1. Zr(NEtMe)4 adsorbed on bare Al(111), molecularly adsorbed at 0.69 per nm²: r2SCAN+rVV10 shortest bond from adsorbate Zr to surface Al 3.19 Å, shortest bond from adsorbate N to surface Al 1.99 Å, largest change in Zr-N bond length on adsorption 0.337 Å, largest change in C-N bond length on adsorption 0.040 Å, largest change in C-H bond length on adsorption -0.012 Å